Q: What does DFT (r2SCAN) give for Ta4Cu3 (P6/mmm)?
A: The D_calc is 14.33 g/cm³, the average nearest-neighbor distance ⟨d_NN⟩ is 2.567 Å, the unit-cell parameter a is 4.925 Å, the lattice constant c is 5.045 Å and the average distance from the Ta site to its first coordination shell is 2.924 Å.